Simulation summary

| compound | system | theory | remark | electronic density of states near the Fermi level (within about 0.4 eV) [states/eV per atom] | electron spin polarization in an energy window around EF [%] |
|---|---|---|---|---|---|
| chromite (FeCr₂O₄) | +2% equibiaxial strain in (001) | r²SCAN+rVV10 | doubtful | 0.386 | 99.08 |